Compound; Space group; Theory; Result
SrCa5Br12; C2/m; r²SCAN+rVV10; "hole DOS mass mdh 1.4 m₀; valence-band effective DOS at 300 K 4.3e+19 cm⁻³; energy offset between the first and second valence bands 0.33 eV"
PdSeICl; P-1; r²SCAN+rVV10; "hole DOS mass mdh 1.8 m₀; valence-band effective DOS at 300 K 6.2e+19 cm⁻³; energy offset between the first and second valence bands 0.33 eV"
Nd2NI3; C2/m; r²SCAN+rVV10; "hole DOS mass mdh 5.7 m₀; valence-band effective DOS at 300 K 3.5e+20 cm⁻³; energy offset between the first and second valence bands 0.00 eV"
LuSbI6; C2; r²SCAN+rVV10; "hole DOS mass mdh 3.1 m₀; valence-band effective DOS at 300 K 1.4e+20 cm⁻³; energy offset between the first and second valence bands 0.32 eV"
V2O5; C2/m; DFT-r2SCAN; "hole DOS mass mdh 7.0 m₀; valence-band effective DOS at 300 K 4.6e+20 cm⁻³; energy offset between the first and second valence bands 0.09 eV"
InGeS3; C2/m; r²SCAN+rVV10; "hole DOS mass mdh 2.5 m₀; valence-band effective DOS at 300 K 1e+20 cm⁻³; energy offset between the first and second valence bands 0.69 eV"
MgN2Cl2; C2/m; r²SCAN+rVV10; "hole DOS mass mdh 8.3 m₀; valence-band effective DOS at 300 K 6e+20 cm⁻³; energy offset between the first and second valence bands 0.00 eV"
C13H9ClCu2N4; P-1; r²SCAN+rVV10; "hole DOS mass mdh 13 m₀; valence-band effective DOS at 300 K 1.2e+21 cm⁻³; energy offset between the first and second valence bands 0.00 eV"
GaSeCl; Pmn21; r²SCAN+rVV10; "hole DOS mass mdh 5.0 m₀; valence-band effective DOS at 300 K 2.8e+20 cm⁻³; energy offset between the first and second valence bands 0.00 eV"
MgGa2Br4; C2/m; r²SCAN+rVV10; "hole DOS mass mdh 3.0 m₀; valence-band effective DOS at 300 K 1.3e+20 cm⁻³; energy offset between the first and second valence bands 0.78 eV"
PbInBr2F; Pmmn; r²SCAN+rVV10; "hole DOS mass mdh 1.3 m₀; valence-band effective DOS at 300 K 3.8e+19 cm⁻³; energy offset between the first and second valence bands 0.00 eV"
Nb2WSe4S2; P3m1; DFT-HSE06; "hole DOS mass mdh 0.70 m₀; valence-band effective DOS at 300 K 1.5e+19 cm⁻³"
FeCr2O8(NO2); C2/m; r²SCAN+U+rVV10; "hole DOS mass mdh 4.3 m₀; valence-band effective DOS at 300 K 2.2e+20 cm⁻³; E(VB) − E(VB−1) in the spin channel of the valence-band maximum 0.08 eV"
LiVO2Cl2; P21; DFT-r2SCAN; "hole DOS mass mdh 6.3 m₀; valence-band effective DOS at 300 K 4e+20 cm⁻³; energy offset between the first and second valence bands 0.00 eV"
KAs2F7; P21/c; r²SCAN+rVV10; "hole DOS mass mdh 12 m₀; valence-band effective DOS at 300 K 1e+21 cm⁻³; energy offset between the first and second valence bands 0.00 eV"
InAsS3; Cmc21; r²SCAN+rVV10; "hole DOS mass mdh 2.0 m₀; valence-band effective DOS at 300 K 6.8e+19 cm⁻³; energy offset between the first and second valence bands 0.54 eV"
BiInBr6; C2; r²SCAN+rVV10; "hole DOS mass mdh 4.1 m₀; valence-band effective DOS at 300 K 2.1e+20 cm⁻³; energy offset between the first and second valence bands 0.33 eV"
PbHgBr4; C2/m; r²SCAN+rVV10; "hole DOS mass mdh 1.5 m₀; valence-band effective DOS at 300 K 4.8e+19 cm⁻³; energy offset between the first and second valence bands 0.36 eV"
Tl3AgS2; C2/m; r²SCAN+rVV10; "hole DOS mass mdh 2.6 m₀; valence-band effective DOS at 300 K 1e+20 cm⁻³; energy offset between the first and second valence bands 0.16 eV"
SBr4; Ama2; r²SCAN+rVV10; "hole DOS mass mdh 5.4 m₀; valence-band effective DOS at 300 K 3.1e+20 cm⁻³; energy offset between the first and second valence bands 0.00 eV"
Ti2I3Br; Pmn21; r²SCAN+U+rVV10; "hole DOS mass mdh 10 m₀; valence-band effective DOS at 300 K 7.9e+20 cm⁻³; E(VB) − E(VB−1) in the spin channel of the valence-band maximum 0.01 eV"
MgCdCl4; C2/m; r²SCAN+rVV10; "hole DOS mass mdh 6.2 m₀; valence-band effective DOS at 300 K 3.8e+20 cm⁻³; energy offset between the first and second valence bands 0.00 eV"
Ag2AmBr8; C2/m; r²SCAN+rVV10; "hole DOS mass mdh 4.9 m₀; valence-band effective DOS at 300 K 2.7e+20 cm⁻³; E(VB) − E(VB−1) in the spin channel of the valence-band maximum 0.00 eV"
Zr2SeS3; C2/m; r²SCAN+rVV10; "hole DOS mass mdh 1.4 m₀; valence-band effective DOS at 300 K 4.3e+19 cm⁻³; energy offset between the first and second valence bands 0.00 eV"
TeSe3O; P1; r²SCAN+rVV10; "hole DOS mass mdh 1.9 m₀; valence-band effective DOS at 300 K 6.6e+19 cm⁻³; energy offset between the first and second valence bands 0.22 eV"
Tl(HF)2(AsF6)F2; P21/c; r²SCAN+rVV10; "hole DOS mass mdh 2.7 m₀; valence-band effective DOS at 300 K 1.1e+20 cm⁻³; energy offset between the first and second valence bands 0.00 eV"
TlBrF2; C2/m; r²SCAN+rVV10; "hole DOS mass mdh 5.3 m₀; valence-band effective DOS at 300 K 3.1e+20 cm⁻³; energy offset between the first and second valence bands 0.00 eV"
NH4MnPO4·H2O; Pmn21; r²SCAN+U+rVV10; "hole DOS mass mdh 10 m₀; valence-band effective DOS at 300 K 8.4e+20 cm⁻³; E(VB) − E(VB−1) in the spin channel of the valence-band maximum 0.15 eV"
PbCd2Br6; C2/m; r²SCAN+rVV10; "hole DOS mass mdh 4.1 m₀; valence-band effective DOS at 300 K 2.1e+20 cm⁻³; energy offset between the first and second valence bands 0.53 eV"
UGeI6; C2/m; r²SCAN+rVV10; "hole DOS mass mdh 3.2 m₀; valence-band effective DOS at 300 K 1.4e+20 cm⁻³; E(VB) − E(VB−1) in the spin channel of the valence-band maximum 0.06 eV"
C14H15O22S4Sc3; P-1; r²SCAN+rVV10; "hole DOS mass mdh 7.4 m₀; valence-band effective DOS at 300 K 5.1e+20 cm⁻³; energy offset between the first and second valence bands 0.13 eV"
Al2P4S13; P-1; r²SCAN+rVV10; "hole DOS mass mdh 4.6 m₀; valence-band effective DOS at 300 K 2.5e+20 cm⁻³; energy offset between the first and second valence bands 0.01 eV"